| crystal | case | theory | remark | core-level Hf 4f7/2 binding energy (from the vacuum level of the adsorbate-free surface, calibrated to one measured line) [eV] |
|---|---|---|---|---|
| amorphous HfO2 with 6.7 OH per nm² | surface Hf atom (bonded to 6 O, and to F of the adsorbate; 3.3 Å below the adsorbate-free surface's top heavy atom) beside intact adsorbed BF3, coverage 0.84 per nm² | HSE06 ΔSCF on r2SCAN+rVV10 geometries | its lab check passed, but had no case like this; one small patch, and a learned potential made the glass; its calibration, in a metal, may not carry over; a bond of the surface opens; less sure for a transition metal in a compound | 20.94 |